{"formula": "bixbyite indium oxide", "case": "scandium atom occupying an indium lattice site, In position of site symmetry C2, defect charge +2", "xc": "HSE06", "on-site force constant of Sc along the softest direction [eV/Å²]": 14.5, "on-site IFC of Sc (intermediate axis) [eV/Å²]": 19.5, "Sc self-force constant along the stiffest principal axis [eV/Å²]": 23.7}